At the GGA-PBEsol level, the a fault with a vector of about [0.44 -0.38 0.5], which began as the Al-rich antiphase boundary on (2 1 0) with displacement vector 1/2[1 -1 1] in CsCl-type OsAl (remark: not checked against measurements; it slid to another displacement vector as it relaxed) shows a specific energy of the antiphase boundary, referenced to an elemental aluminum reservoir of -0.313 J m⁻².

At the r²SCAN level, an interstitial O$_2$ molecule in amorphous In-Ga-Zn oxide (In:Ga:Zn = 2:1:2) (at a site beside a void where it rests at charge 0 as a triplet O2 molecule, with O bonded to no metal, and O bonded to no metal) (remark: a learned potential made the glass; not checked against measurements, and a related check on crystals missed; one site in one model; in a larger cell the conduction band may take its electrons) shows an effective two-electron correlation energy (U_eff) of 0.48 eV.

According to r²SCAN, interstitial hydrogen in amorphous indium gallium zinc oxide (In:Ga:Zn = 4:2:3) (charge +1, as a hydroxyl whose O is bonded to Ga at 2.11 Å, In at 2.18 Å, In at 2.51 Å, with the next O 1.6 Å from H) (remark: a learned potential made the glass; this method's wavenumbers just missed their lab check) has a harmonic O–H stretch wavenumber of 2868 cm⁻¹, an O-H bond length of 1.008 Å and a net atomic charge of H from Bader analysis of 0.62 e.

At the GGA-PBEsol level, the band of the Si-N stretch of NH2 bonded to Hf and Si (mixed with the motion of the slab's own bonds; one mode per cell) at the reacting site after the step N-H* + Hf(NEtMe)4 → N-Hf(NEtMe)3* + HNEtMe on (101) surface of α-cristobalite SiO$_2$ with 4.9 NH$_2$ groups per nm² (1.6 nm² cell) (remark: not checked against measurements; one of several forms of this termination; the product may have lower forms; less sure, as it couples to atoms that were held) shows an integrated IR absorption intensity per cell, polarised along the surface normal of 67 km/mol.

At the r2SCAN on HSE06 geometries level, a complex of a gallium monovacancy and titanium replacing gallium in β-Ga$_2$O$_3$ in C2/m (charge 0, spin 1, on the Ga site with 4 O at a mean 1.84 Å and the Ga site with 4 O at a mean 1.84 Å, about C2h symmetry, nucleus: O with 2 Ga at 1.98 Å, with the most spin, mean of 2 alike) shows a ¹⁷O C$_Q$ of -14.1 MHz and a local spin population from Voronoi analysis of 0.901 electrons.

According to r²SCAN, a complex of an oxygen monovacancy and hafnium replacing indium in InGaZnO$_4$ in P2/m (with its cations ordered, on the In site with 6 O neighbours at a mean 2.19 Å and the O site with 3 In + 1 Zn neighbours at a mean 2.12 Å, net spin 1 μB at charge +2 and 0 μB at charge +1, in a metastable form at charge +2) (remark: one charge is never the lowest (negative U); the pair isn't bound at some charges) has a configuration-coordinate difference ΔQ between the q = +2 and q = +1 equilibrium geometries of 6.09 amu^½ Å and a maximum displacement of any atom between the q = +2 and q = +1 geometries of 0.64 Å.

At the r2SCAN on r2SCAN+rVV10 geometries level, an unsupported (10-10) nanosheet of 7 cation layers taken from the wurtzite polymorph of GaN (P6_3mc) (bare) (remark: not checked against measurements) shows a specific surface energy (mean of both faces) of 1.9 J m⁻², a total energy minus that of bulk wurtzite (B4, P63mc) of 276.5 meV per cation and a magnitude of the vacuum-level step across the film of 0.00 eV.

According to ωB97M-V//ωB97X-D3(BJ), the gas-phase dissociation ReF3 → ReF2 + F (remark: not checked against measurements) has a ΔE$_{diss}$(0 K) of 4.82 eV.

At the r2SCAN+rVV10 level, Ga:Hf$_{0.5}$Zr$_{0.5}$O$_2$ in the antipolar Pbca phase, 6.25 cation% Ga, with compensating V_O on 1.56% of O sites (clamped to the polar phase's (001) plane at 0% biaxial strain, in its own lowest orientation, one quasi-random Hf15Zr15Ga2O63 cell) shows a V per cation of 32.98 Å³ and a σ$_∥$ (mean in-plane stress, tensile positive) of -0.6 GPa.

At the GGA-PBEsol level, arsenic-substituted Al$_{0.75}$Sc$_{0.25}$N in the wurtzite structure at an anion-site concentration of 8.33% (stress-free, one quasi-random Al36Sc12N44As4 cell, single domain) (remark: not checked against measurements) shows a stiffness coefficient C11 of 287 GPa, a stiffness coefficient C12 of 142 GPa, a stiffness coefficient C13 of 108 GPa, a stiffness coefficient C33 of 221 GPa and a stiffness coefficient C44 of 88 GPa.

At the DD-RSH-CAM level, carbon replacing oxygen in B4 ZnO shows a nearest-neighbour distance d$_{NN}$ of C (neighbour: Zn), charge 0 of 2.02 Å, a Δr(C) from the lattice site, q = 0 of 0.05 Å, a nearest-neighbour distance d$_{NN}$ of C (neighbour: Zn), charge -1 of 1.97 Å and a Δr(C) from the lattice site, q = -1 of 0.04 Å.

According to r²SCAN, the bcc Mo Σ9 (114)[1-10] symmetrical tilt grain boundary containing H (1.19 solute atoms per nm²) (remark: this method missed its lab check) has a most negative segregation energy among the sites, from the most stable site in bulk Mo (negative = attractive) of -0.89 eV.